Simulation summary

Formula, Space group, System, Functional, Remark, Result
gas-phase abstraction Rh(EtCp)(chd) + H → Rh(cyclo[CH2CHCHCHCHCH])(EtCp) + H2, -, "chd: 1,3-cyclohexadiene", r²SCAN-D4//ωB97X-D3(BJ), the same calculation in ωB97M-V missed its lab check on transition metals' reaction enthalpies, enthalpy of reaction at 298 K -96.6 kJ mol⁻¹
monoclinic hafnium dioxide, No. 14, "complex formed by the H interstitial and a W dopant on a Hf site, total magnetic moment 0 μB for q = +3 and 1 μB for q = +2", r2SCAN, the pair isn't bound at some charges; the host also self-traps holes; such energies were too low in their lab check, "photon energy of vertical emission on hole capture at charge +2, if radiative 1.20 eV; vertical valence-band-to-defect transition energy, initial charge +3 2.89 eV"
amorphous oxide with a metal composition of In:Ga:Zn = 5:1:6, -, "In atom (bonded to 5 O; 3.07 Å from the defect) at interstitial H (charge +1; as a hydroxyl; nearest metals In at 2.6 Å, In at 2.6 Å, Zn at 2.7 Å, Zn at 2.7 Å and In at 3.0 Å)", r2SCAN, "such values missed their lab check, which had only other elements; a learned potential made the glass", ¹¹⁵In quadrupolar coupling constant C_Q 263 MHz; EFG asymmetry parameter η 0.79
Ta at the Mo(110)/bilayer graphene coincidence interface, -, "one solute atom per 1.12 nm², matched at 16:22 surface cells, rotated by 6.2°, graphene strained by -0.1% and -2.6%", rev-vdW-DF2, "the same calculation in r2SCAN missed its lab check; an idealized interface, with no sites tried inside the graphene", "effect of solute on work of separation, per solute atom, Rice-Wang (positive = cohesion-enhancing, negative = embrittling), Mo-side fracture surface carrying the solute 0.10 eV"
adsorbate-free Re(0001) surface, -, "ordered monolayer of the thiol C6H6S (R-SH → RS* + ½ H2, R = phenyl), Γ = 5.08 molecules nm⁻², 2/cell", rev-vdW-DF2, -, mean number of surface anchoring bonds 3 per molecule; mean bond length between adsorbate S and surface Re 2.40 Å
diamond-cubic Ge, Fd-3m, "Ga on Ge's site next to a vacancy of Ge, at the measured lattice, charge -2, spin 1/2, about Cs symmetry, nucleus: Ga with 3 Ge at 2.43 Å, part of the defect, 3.73 Å from the atom with the most spin", DD-PBE0 on HSE06 geometries, probably depends on the cell's size; sensitive to the k-mesh, atomic spin population (Voronoi partitioning) 0.003 electrons
wurtzite zinc monoxide, -, "Ru dopant on a Zn site, charge 0, spin 2, about Cs symmetry, nucleus: O with 4 Zn at 1.97 to 1.98 Å, 3.59 Å from the atom with the most spin", PBEsol on HSE06 geometries, -, ¹⁷O isotropic hyperfine coupling constant -0.07 MHz; A_dip(¹⁷O) (A∥ = A_iso + 2A_dip) -0.37 MHz; quadrupolar coupling constant χ of oxygen-17 -0.29 MHz; atomic spin population (Voronoi partitioning) 0.004 electrons
(001)-oriented ferroelectric PbZr0.5Ti0.5O3 film (P4mm) sandwiched between short-circuited rhodium-terminated RhAl(001) electrodes, -, "16 cation planes thick, ending in (Zr,Ti)O2 below and PbO above, ordered alloy, CsCl-type RhAl strained to fit the film, abrupt single-domain model, at the top electrode", TASK on r²SCAN+rVV10 geometries, "the same calculation in r2SCAN+rVV10 missed its lab check; the electrode is strained by up to 5.2%; a band edge is near the Fermi level in r2SCAN+rVV10, so carriers may spill into the film; includes any change in the interface's bonding", Δφ_Bn on switching P from pointing toward the electrode to pointing away from it 0.60 eV
reaction between H3PO4 and Ga(NH2)2(NH3)(NHGa(NH2)2(NH3)) forming P(O)(OH)2(OGa(NH2)2(NH3)) and Ga(NH2)3(NH3) in aqueous solution, -, "in pure water, 1 M undissociated molecules, continuum solvation only", ωB97M-V/C-PCM//B3LYP-D4, checked against only a few measurements, ΔG of reaction (25 °C) -111.4 kJ mol⁻¹
zircon-type hafnium(IV) silicate, -, "Fe dopant on a Hf site, charge -2, spin 2, about D2d symmetry, nucleus: O with 1 Si at 1.60 Å, 1 Hf at 2.15 Å and 1 Fe at 2.16 Å, 2.16 Å from the atom with the most spin, mean of 4 alike", HSE06, "the sign means little, as η is near 1", quadrupolar coupling constant χ of oxygen-17 -2.71 MHz; EFG asymmetry parameter η 0.94
aqueous [AsO2(C2O4)]³⁻, -, "trigonal pyramidal, singlet, ligand bound by 1 carboxyl O; ligand, in any protonation state: oxalate", ωB97M-V/SMD//B3LYP-D4 with no outer waters, -, HOMO energy -8.103 eV; LUMO level (possibly a diffuse orbital) 1.256 eV; gas-to-solution transfer energy (continuum solvent model) -1741.8 kJ mol⁻¹; dipole moment in the center-of-mass frame 9.01 D
gaseous iPr-amd, -, "name: the neutral radical of the N,N'-diisopropylacetamidinato ligand", G0W0@ωB97X-D3(BJ)//ωB97X-D3(BJ), not checked against measurements, "E_B of occupied level 19 (numbered from the HOMO, degenerate levels grouped) 17.4 eV; E_B of occupied level 20 (numbered from the HOMO, degenerate levels grouped) 19.1 eV; E_B of occupied level 21 (numbered from the HOMO, degenerate levels grouped) 19.9 eV; E_B of occupied level 22 (numbered from the HOMO, degenerate levels grouped) 22.4 eV; E_B of occupied level 23 (numbered from the HOMO, degenerate levels grouped) 23.1 eV; E_B of occupied level 24 (numbered from the HOMO, degenerate levels grouped) 23.7 eV"
BPSG with an atomic ratio B:P:Si = 3:2:14 (modeled as Si28B6P4O75), -, "reaction Si-O + HBr → Si-Br + H-O of one molecule with one Si-O bond, initial state with the molecule next to one 1.62 Å bond chosen for a low-lying TS, where the attacked Si has 4 O neighbors and the leaving O has 2 Si, at 137° to that bond", r²SCAN+rVV10, the glass is a bond-switching model, Si–O distance (attacked atom to leaving atom) 1.62 Å; Si(attacked)–Br(molecule) distance 4.43 Å; separation of the migrating hydrogen from the molecule-derived bromine 1.43 Å; distance of the transferred hydrogen atom from the leaving oxygen atom 4.54 Å
amorphous Ga-Zn oxide (Ga:Zn = 5:1), -, "Zn atom (bonded to 5 O; 3.89 Å from the defect) at an O vacancy (charge +2; the missing O was bonded to 3 Ga; nearest metals Ga at 1.9 Å, Ga at 2.6 Å, Ga at 2.8 Å, Ga at 3.0 Å and Ga at 3.0 Å)", r2SCAN, such values missed their lab check; a learned potential made the glass; includes a lasting rearrangement of the glass, ⁶⁷Zn quadrupole coupling constant (C_Q) 30.1 MHz; EFG asymmetry parameter η 0.20
rhombohedral antimony tritelluride, No. 166, Sr dopant on a Sb site, DD-RSH-CAM + a hydrogenic model with r²SCAN's band mass, "an unsure finite-size correction; spin-orbit coupling matters here, and is left out; this method missed its lab check", (0/-) thermodynamic transition level above the valence band edge 0.00 eV; (0/-) thermodynamic transition level below the conduction band edge 0.28 eV
bare 4H-SiC(11-20), -, "etch step CH2F2(g) → CH2 (on 1 Si) + 2 F (each on 1 Si) (CH2F2 breaking its C-F bond), A = 1.07 nm² per surface cell", r²SCAN+rVV10, -, zero-point energy correction to the pre-reaction adsorption energy 0.02 eV
a-Ga-Zn-O (cation ratio Ga:Zn = 2:1), -, "O atom (neighbours Ga at 1.85 Å (which has 4 O), Ga at 1.86 Å (4 O), Ga at 1.93 Å (3 O); 3.13 Å from the defect) at an O vacancy (charge 0; the missing O was bonded to 3 Ga; nearest metals Ga at 1.4 Å, Ga at 1.6 Å, Ga at 2.3 Å, Ga at 3.4 Å and Zn at 3.4 Å), 1 eV broadening, energies calibrated against the measured ZnO peak", r²SCAN with a full core hole, not checked against measurements; a learned potential made the glass, cross section at the 1st of 3 maxima in the O K-edge NEXAFS spectrum 1.23 Mb; O K-edge XAS intensity at the top of peak 2 of 3 (as a cross section) 1.06 Mb; O K-edge absorption cross section at the 3rd of 3 peaks 0.41 Mb
AlN(0001) with OH (θ = 3/4) and H2O (θ = 1/4) coadsorbed on separate top-layer Al atoms, -, "Hf atom (in C8H26HfN4; bonded to 4 N, and to O of the surface) of reacted Hf(NMe2)4 (turned into C8H26HfN4 (with H2 from the slab, on O)), surface coverage 1.00 nm⁻²", r²SCAN on r²SCAN+rVV10 geometries, "the slab has an unscreened polarization field; the surface is metastable, as it has a lower form; other products may be lower", ground-state Bader charge of Hf 2.42 e; Bader charge of Hf with the core hole (hole charge included) 2.41 e; adsorbate's uptake of Bader electrons in response to core ionisation (overstates the charge transfer) 0.19
wurtzite-phase Al0.67Sc0.33N(0001) layer between two platinum (111) contacts held at the same potential, -, "8 cation planes thick, ordered alloy with zigzag chains of the rarer cation, fcc Pt strained to fit the film, abrupt single-domain model, polarized from bottom to top, with one added N atom in the bottom electrode, one per 55 Å², neutral cell, planes counted from the interface that the polarization points away from", r²SCAN+rVV10, not checked against measurements, average cation Bader charge in cation layer 1 2.23 e; average cation Bader charge in cation layer 2 2.23 e; average cation Bader charge in cation layer 3 2.23 e; average cation Bader charge in cation layer 4 2.23 e; average cation Bader charge in cation layer 5 2.23 e; average cation Bader charge in cation layer 6 2.23 e
"threefold-coordinated Si atom with one dangling bond and three Si neighbours, near the interface between SiO2 and Si(001) (model no. 3)", -, "0.8 Å into the Si from interface 2, total charge 0, reaction: Si• + H2O → Si-OH + H", r²SCAN+rVV10, "one path at one site in one model; the bonds that change differ from those named; the released atom ends up bonded, not free; an end point may not be fully relaxed; the path dips below its end; the products have a lower arrangement; not checked against measurements", barrier height for the reverse reaction 0.80 eV
(010)-oriented monoclinic HfO2 between two (001)-oriented TiN electrodes with O added at an areal density of 3.7 nm⁻², -, N atom (bonded to 5 Ti at 2.05 to 2.10 Å; 2.2 Å from the defect's centre; 4.2 Å into the electrode from the electrode's outer plane) at a Ti vacancy (4.2 Å into the electrode from the electrode's outer plane) in a stack, LAK ΔSCF on r²SCAN geometries, atoms' shifts narrowly missed their lab check; one small model of the interface, "N 1s XPS peak position in binding energy (E_F = 0, calibrated to one measured peak) 396.48 eV; N 1s XPS peak shift on the binding-energy scale, measured from the mean position inside the defect-free electrode -0.62 eV"
an O vacancy near the interface of amorphous Hf0.5Zr0.5O2 on amorphous SiO2, -, "5.4 Å into the amorphous SiO2 from interface 1, total charge 0, reaction: Si-Si + H2 → Si-H + H-Si", RPBE, one path at one site in one model; the products have a lower arrangement; not checked against measurements, ΔE_FS vs. neutral site + H2(g) 1.63 eV
InGaZnO4 (R3m) with W on 4% of the Ga sites (4.9×10²⁰ cm⁻³), -, "crystal with Ga and Zn in separate layers, periodic array of neutral dopants, at the undoped r2SCAN lattice, site symmetry 3m, no spin-orbit coupling", r2SCAN, "the same calculation in HSE06 missed its lab check; another form is close in energy, and other methods may prefer it", calculated ΔE_g on doping (host-like band edges) 0.020 eV
amorphous oxide with a metal composition of In:Ga:Zn = 1:3:6, -, "O atom (bonded to 1 Ga and 2 Zn at 1.84 to 1.94 Å), pristine structure from quench run 6", r2SCAN, such values missed their lab check; a learned potential made the glass, ¹⁷O QCC (C_Q) 4.95 MHz; EFG asymmetry parameter η 0.42
bixbyite scandium(III) oxide, -, "complex formed by a F dopant on an O site and a F dopant on an O site, charge -2, atom: Sc with 4 O at 2.05 to 2.27 Å and 1 F at 2.13 Å, 1.9 Å from the defect", HSE06 ΔSCF on r²SCAN geometries, "such values missed their lab check, which had only other elements", Sc 2p core-level shift relative to the same site in the perfect crystal -3.68 eV; ΔE_B(Sc 2p) relative to the perfect-crystal Sc site average -3.71 eV
single Sb adatom at a close-packed step on the Ag(100) surface, -, -, transition-state theory on RPBE with r²SCAN+rVV10's prefactor, "the same calculation in r2SCAN+rVV10 missed its lab check on barriers; the prefactor is assumed, and may be tenfold off", per-path rate constant for interlayer exchange down the step at 25 °C 16000 s⁻¹; per-path rate constant for interlayer exchange down the step at 100 °C 700000 s⁻¹; per-path rate constant for interlayer exchange down the step at 250 °C 5.2e+07 s⁻¹; per-path rate constant for interlayer exchange down the step at 400 °C 5.6e+08 s⁻¹
a-In-Ga-O (cation ratio In:Ga = 1:1), -, "In atom (with a share of the trapped electrons; neighbours O at 2.09, 2.11 and 2.14 Å; nearest metal In at 2.76 Å; 1.99 Å from the defect) at an O vacancy with one H 3.4 Å away (charge -1; as H on metal; the missing O was bonded to 3 In and 1 Ga; the metals nearest to the vacant site are In at 1.5 Å, In at 2.0 Å, Ga at 2.2 Å, In at 3.3 Å and Ga at 3.6 Å)", HSE06 ΔSCF on r²SCAN geometries, "not checked against measurements; a learned potential made the glass; metals trap two of the electrons, and in HSE06 such forms are almost never as stable as charge +1; without the cell's charged background, about 0.2 eV higher per unit of positive charge", In 3d core-level shift (CLS) from the mean In binding energy in the pristine film -0.30 eV
amorphous oxide with a metal composition of In:Ga:Zn = 1:1:4, -, "O atom (neighbours Ga at 1.82 Å (which has 4 O), Zn at 1.90 Å (3 O), Zn at 1.95 Å (4 O); 3.13 Å from the defect) at an O vacancy (charge 0; the missing O was bonded to 3 Zn; nearest metals Zn at 1.6 Å, Zn at 1.7 Å, Zn at 2.1 Å, Zn at 3.0 Å and Zn at 3.0 Å), 1 eV broadening, energies calibrated against the measured ZnO peak", r²SCAN with a full core hole, not checked against measurements; a learned potential made the glass, cross section at the 1st of 3 maxima in the O K-edge NEXAFS spectrum 0.96 Mb; O K-edge XAS intensity at the top of peak 2 of 3 (as a cross section) 0.58 Mb; O K-edge absorption cross section at the 3rd of 3 peaks 0.56 Mb
"reaction in which HF, acting with the H3O⁺ cation, splits the In–O bond of In(OH)2(H2O)–OSi(OH)3 (a cluster model of indium silicate) in water", -, "pathway with the new ligand coordinating to the metal first, 3 additional explicit waters, preformed etchant complex at 1 mol/L", ωB97M-V/SMD//B3LYP-D4, "this method missed its lab check; the change with temperature is unreliable; the metal has fewer neighbors than in many solids, so may react far more easily than its film; the metal may hold too few waters; ωB97M-V's barriers on metals are below measured ones; forms with a further bridge, which can be much lower, were left out", "Δ‡G at 80 °C (greatest increase from the reactants or any preceding local minimum) 38.4 kJ mol⁻¹; log10 k (Eyring, per bond, k in s⁻¹, 80 °C, 1 M preassociated etchant) 7.2"
α-aluminum trifluoride, -, C dopant on an Al site, DD-RSH-CAM, -, "shortest C–F bond length, q = -5 1.58 Å; off-center displacement of C (charge state -5) 1.88 Å"
HfC, Fm-3m, Na migration by the interstitial mechanism, RPBE on r²SCAN geometries, not checked against measurements, barrier to long-range 3D migration 1.07 eV; highest saddle-point energy along the Na diffusion path relative to bulk Na 10.01 eV
gaseous Hf(NCO), -, name: (isocyanato)hafnium, binary-encounter-Bethe (BEB) theory on Hartree-Fock orbitals with an ωB97M-V threshold, not checked against measurements; its ionization threshold is unsure, Maxwellian electron-impact ionization rate coefficient at T_e = 2 eV 1.7e-15 m³/s; Maxwellian electron-impact ionization rate coefficient at T_e = 3 eV 7.6e-15 m³/s; Maxwellian electron-impact ionization rate coefficient at T_e = 5 eV 2.9e-14 m³/s